Compound & Symmetry & System & Method & Remark & Result \\
\hline
SrPbTi$_{2}$O$_{6}$ & I$\bar{4}$2m, #121 & +3% biaxial strain in the (001) plane & PET-OMAD-S (machine-learned potential) & - & strain energy per atom 19.06 meV/atom; average in-plane normal stress (+ tensile, − compressive) 8.570 GPa \\
ZnV$_{2}$O$_{6}$ & C2, #5 & +1.5% biaxial strain in the (001) plane & PBEsol & - & strain energy per atom 1.529 meV/atom; average in-plane normal stress (+ tensile, − compressive) 1.238 GPa \\
MoS$_{2}$ & - & free-standing 2D crystal, +3.6% biaxial strain in its plane & LDA & - & strain energy per atom 39.43 meV/atom; avg. in-plane σ$_{2D}$ (tension > 0) 5.796 N/m \\
Be$_{2}$Cr & P6$_{3}$/mmc, #194 & -2.4% biaxial strain in the (10-10) plane, other dimensions held & MACE-MPA-0 (machine-learned potential) & - & strain energy per atom 12.01 meV/atom; average in-plane normal stress (+ tensile, − compressive) -9.276 GPa \\
InGaPAs & Pmm2, #25 & +1.2% uniaxial strain along [010] & PBE & - & strain energy per atom 0.920 meV/atom; uniaxial stress σ (positive in tension) 1.055 GPa \\
Sr$_{2}$PdO$_{3}$ & Immm, #71 & -1% uniaxial strain along [001] & PET-OMat-S+D3(BJ) (machine-learned potential) & - & strain energy per atom 1.102 meV/atom; uniaxial stress σ (positive in tension) -2.387 GPa \\
MgCdF$_{4}$ & Cmmm, #65 & -3% biaxial strain in the (010) plane & LDA & - & strain energy per atom 21.30 meV/atom; average in-plane normal stress (+ tensile, − compressive) -9.617 GPa \\
MnAl$_{2}$Te$_{4}$ & Fmm2, #42 & -2.4% biaxial strain in the (001) plane & MACE-MPA-0 (machine-learned potential) & - & strain energy per atom 7.115 meV/atom; average in-plane normal stress (+ tensile, − compressive) -1.520 GPa \\
B2 MgAg & - & +1.5% biaxial strain in the (111) plane, other dimensions held & SevenNet-0 (machine-learned potential) & - & strain energy per atom 3.383 meV/atom; average in-plane normal stress (+ tensile, − compressive) 1.862 GPa \\
ZnTe & F$\bar{4}$3m, #216 & +3.6% biaxial strain in the (001) plane & Stillinger-Weber (force field) & - & strain energy per atom 16.45 meV/atom; average in-plane normal stress (+ tensile, − compressive) 2.611 GPa \\
Ba$_{4}$HfO$_{6}$ & R$\bar{3}$c, #167 & +1% uniaxial strain along [0001] & SevenNet-l3i5 (machine-learned potential) & - & strain energy per atom 0.977 meV/atom; uniaxial stress σ (positive in tension) 1.645 GPa \\
Mo$_{4}$SSe$_{4}$Te$_{3}$ & P3m1, #156 & +3% biaxial strain in the (0001) plane, other dimensions held & PBE+D3(BJ) & - & strain energy per atom 22.40 meV/atom; average in-plane normal stress (+ tensile, − compressive) 5.367 GPa \\
CuPt-ordered Ga2PAs & R3m & +1.5% biaxial strain in the (11-20) plane & vdW-DF2 & - & strain energy per atom 3.696 meV/atom; average in-plane normal stress (+ tensile, − compressive) 1.705 GPa \\
rhombohedral TlFeO3 & R-3c & (10-10) biaxial strain, ε_∥ = -3%, ε_⊥ = 0 & PBE & doubtful & strain energy per atom 22.32 meV/atom \\
wurtzite BN & - & -0.75% biaxial strain in the (0001) plane & PET-OMat-S (machine-learned potential) & - & strain energy per atom 2.443 meV/atom; average in-plane normal stress (+ tensile, − compressive) -8.563 GPa \\
InAl$_{2}$As$_{3}$ & P3m1, #156 & -3% biaxial strain in the (0001) plane & r2SCAN & - & strain energy per atom 22.33 meV/atom; average in-plane normal stress (+ tensile, − compressive) -5.030 GPa \\
Cs$_{2}$AgYCl$_{6}$ & Fm$\bar{3}$m, #225 & +1.5% uniaxial strain along [001] & PET-MAD-S 1.6 (machine-learned potential) & - & strain energy per atom 0.771 meV/atom; uniaxial stress σ (positive in tension) 0.496 GPa \\
Al$_{2}$NP & R3m, #160 & +1.6% uniaxial strain along [1-100], other dimensions held & BLYP & - & strain energy per atom 2.113 meV/atom; uniaxial stress σ (positive in tension) 2.589 GPa \\
Ta2N2PCl & Pc & +1% biaxial strain in the (010) plane & PET-MAD-S 1.6 (machine-learned potential) & - & strain energy per atom 2.671 meV/atom; average in-plane normal stress (+ tensile, − compressive) 2.863 GPa \\
CH & P-3m1 & +3% shear strain between [11-20] and [1-100] & SevenNet-0+D3(BJ) (machine-learned potential) & - & strain energy per atom 2.631 meV/atom; shear stress τ 4.820 GPa \\
SnGe$_{10}$Si & Pm, #6 & +2.25% shear strain between [001] and [010] & PET-OMAD-S (machine-learned potential) & - & strain energy per atom 1.210 meV/atom; shear stress τ 0.724 GPa \\
columbite TiO$_{2}$ & - & -0.5% uniaxial strain along [001] & MACE-MPA-0 (machine-learned potential) & - & strain energy per atom 0.194 meV/atom; uniaxial stress σ (positive in tension) -1.189 GPa \\
GaSe & I4/mcm, #140 & +1.2% uniaxial strain along [110] & LDA & - & strain energy per atom 0.458 meV/atom; uniaxial stress σ (positive in tension) 0.694 GPa \\
NiAl$_{3}$ & R$\bar{3}$m, #166 & +1.5% biaxial strain in the (0001) plane & EAM (force field) & - & strain energy per atom 3.310 meV/atom; average in-plane normal stress (+ tensile, − compressive) 2.339 GPa \\